Calculated properties

According to DFT-r2SCAN, Ca₄YAg₅ (P4/mmm) has a resistivity times mean free path along worst axis of 13.5 ×10⁻¹⁶ Ω m².
According to DFT-r2SCAN, Y₃Pd₂Ga₃Ge (P6̄2m) has a field gradient Vzz (Ga) of -9.14 ×10²¹ V/m², a field gradient's asymmetry (Ga) of 0.43, a quadrupole coupling size (Ga) of 37.8 MHz, a highest NQR line (Ga) of 19.5 MHz, a field gradient Vzz (Ge) of 4.06 ×10²¹ V/m² and a field gradient's asymmetry (Ge) of 0.00.